Calculated properties

* Cl-terminated Si(001)-2×1 (except at the reaction site), reaction SiH3Cl(g) → SiH2Cl* + H* (dissociative adsorption) at the two atoms of one dimer (bare Si and bare Si), lateral cell size 2.36 nm²: r²SCAN+rVV10 (remark: its k-points omit Γ, so the gap may be too wide) highest occupied level of the slab (before the step, relative to vacuum) -6.06 eV, lowest unoccupied level of the slab (before the step, relative to vacuum) -4.90 eV
* α-cristobalite SiO2(101) slab terminated by 4.9 single Si–OH groups per nm² of surface, etch step (*NH)(*O)2SiF + HF(g) + HF(g) → (*NH)(*O)SiF2 + *OH + HF(g) (HF breaking the Si-O back bond, with a second HF as the proton's relay; NH in place of one of the site's O neighbours), 1.63 nm² slab model: r²SCAN+rVV10 highest occupied level of the slab (before the step, relative to vacuum) -7.45 eV, lowest unoccupied level of the slab (before the step, relative to vacuum) -1.46 eV, change in the cell's outward dipole (at the transition state, from the surface before the step) -0.28 e Å